Calculated properties

Task: estimate the DFT-PBEsol result for a neutral hydrogen interstitial in Al4N3P in #36 (48-atom cell).
Answer: calculated largest energy gap near the Fermi level 1.133 eV and calculated electronic gap between occupied and empty levels 0.151 eV

Q: What does DFT-PBEsol give for Zr4CuGa in P4/mcc (remark: doubtful: the average over energy may be far from the value at the Fermi level itself, and can even change the other way)?
A: The average DOS within approximately ±0.4 eV of the Fermi level is 1.171 states/eV per atom.

Task: estimate the HSE12+SOC result for a (010)-oriented surface of laurionite-type SrHOI (4.2 Å film).
Answer: EA 1.54 eV

Q: What does rev-vdW-DF2 give for a two-dimensional crystal of GeSbTe in #52 (1 layer)?
A: The electron effective mass m* is 0.65 mₑ.

Q: What does DFT (r2SCAN) give for KCsH2Br4 in #97?
A: The calculated E_gap is 5.11 eV.

Task: estimate the PET-OMat-S (machine-learned potential) result for a substitutional aluminum impurity at the zinc site (site 2 of 3) in magnesium cadmium zinc selenide (Mg3Cd2Zn3Se8) in #6 (1 in 6).
Answer: energy of substitution 0.33 eV

Task: estimate the DFT (r2SCAN) result for a (11-20)-oriented surface of ZnSnSbBi in #160 (6.8 Å film).
Answer: surface energy 0.44 J/m2

Q: What does hybrid DFT (HSE06) give for a substitutional phosphorus impurity at the sulfur site (site 2 of 2) in Sr5S4Se in #12 (1 in 12)?
A: The calculated largest energy gap near the Fermi level is 1.566 eV, the calculated electronic gap between occupied and empty levels is 1.285 eV and the total spin moment per cell is 1 Bohr magnetons.

Task: estimate the PET-OMat-S (machine-learned potential) result for rhodium aluminum gallium germanide (Rh2AlGaGe) in #8.
Answer: ΔE_mix vs. P-3m1 Rh2Ga2Ge and P-3m1 Rh2Al2Ge -1.943 meV per atom

Q: What does DFT (r2SCAN) give for intermetallic Ag7Cu2 in #12?
A: The unit cell dimension a is 4.105 Å, the b is 4.105 Å and the length of lattice vector c is 17.23 Å.

Task: estimate the DFT-PBEsol result for Al2Tl2Li4Se3S5 in #1.
Answer: electron effective mass m* 0.32 mₑ

Q: What does PET-OMAD-S+D3(BJ) (machine-learned potential) give for a (110)-oriented surface of Al2SSe2 in #44 (10.8 Å film)?
A: The surface energy is 0.74 J/m2.

Q: What does hybrid DFT (HSE06) give for a neutral hafnium vacancy (site 1 of 4) in NbHf4CN4 in #160 (30-atom cell, from the pure elements) (remark: doubtful: it includes the strain energy of another functional's geometry)?
A: The formation energy E_f is 1.98 eV.

Q: What does DFT-PBEsol give for a (100)-oriented surface of magnesium gallium arsenide (MgGaAs) in #5 (3.7 Å film)?
A: The calculated Eg^dir is 0.299 eV.

Q: What does HISS give for BaMgBiH in P4/nmm?
A: The calculated E_gap is 1.38 eV.

Q: What does DFT (r2SCAN) give for a substitutional iron impurity at the indium site (site 1 of 7) in In7P2As3Sb2 in #8 (1 in 21) (remark: doubtful: the moment doesn't fit the electron count, so bands are partly filled on this k-mesh)?
A: The total spin moment per cell is 4.778 Bohr magnetons and the maximum spin magnetic moment on a single atom is 3.436 Bohr magnetons.

Task: estimate the hybrid DFT (HSE06) result for rhodium manganese selenide (RhMnSe4) in #2.
Answer: maximum spin magnetic moment on a single atom 3.638 Bohr magnetons

Q: What does DFT (r2SCAN) give for intermetallic Ta3VPt8Ni4 in #23?
A: The net magnetization is 0.07 μB per atom.

Q: What does PET-OMat-S+D3(BJ) (machine-learned potential) give for a substitutional mercury impurity at the gallium site in AlGaB2As4 in #38 (1 in 4)?
A: The energy of substitution is 1.44 eV.

Task: estimate the r²SCAN+D3(BJ) result for neutral tin on the zinc site in intermetallic CsKZnSn in #11 (32-atom cell, from the pure elements).
Answer: formation energy E_f 0.26 eV

Q: What does DFT-PBEsol give for a (10-10)-oriented surface of intermetallic Zr2VCo3 in #194 (8.7 Å film)?
A: The work function Φ is 3.71 eV.

Q: What does WC give for a (010)-oriented surface of intermetallic Hf2NbAl in #63 (14.8 Å film)?
A: The calculated E_gap is 0.00 eV.

Q: What does rev-vdW-DF2 give for SnSiS2Te2 in #4?
A: The energy at which optical absorption first reaches 10 per micrometre is 1.392 eV, the R(589 nm) is 31.32 %, the refractive index at 589 nm is 3.221, the imaginary refractive index (589 nm) is 0.972, the refractive index at 193 nm is 1.770 and the imaginary refractive index (193 nm) is 1.800.

Task: estimate the DFT (r2SCAN) result for the (110) surface of Rb3O4F in I4/mmm (11.4 Å film).
Answer: calculated E_gap 0.00 eV